Computed values

[GGA-PBEsol] Fr3HBrCl [C2/m]: cell volume per atom = 41.9 Å3/atom
[optPBE-vdW] PbLi2GeTeS2Se [Cm]: cell volume per atom = 24.5 Å3/atom
[MACE-MPA-0 (machine-learned potential)] Na2CoSnO4 [P2/m]: cell volume per atom = 12.0 Å3/atom
[MS2] PbIrHfLi [F-43m]: cell volume per atom = 16.9 Å3/atom
[PET-OMat-S (machine-learned potential)] Zn2HgCdS4 [Amm2]: cell volume per atom = 23.2 Å3/atom
[GGA-PBEsol] AuSr2P [R-3m]: cell volume per atom = 30.2 Å3/atom
[PET-MAD-S 1.6 (machine-learned potential)] ZnCdMg2Se4 [Pmm2]: cell volume per atom = 25.9 Å3/atom
[MACE-MPA-0 (machine-learned potential)] KHI2 [I4/mcm]: cell volume per atom = 35.7 Å3/atom